Computed values

crystal	system	functional	remark	distance from Er to Si (the nearest Si among the neighbors of Er and of its starting site) [Å]	distance from Er to Si (the 2nd nearest Si among the neighbors of Er and of its starting site) [Å]	distance from Er to C (the 2 nearest C among the neighbors of Er and of its starting site) [Å]	distance from Er to Si (the 3rd to 4th nearest Si among the neighbors of Er and of its starting site) [Å]
4H-SiC	carbon-site erbium, 4H, C k site, +3 charge state, off-center Er, resembling a vacancy–interstitial pair	GGA-PBEsol	from a small supercell, whose images affect the defect strongly	2.36	2.39	2.41	2.73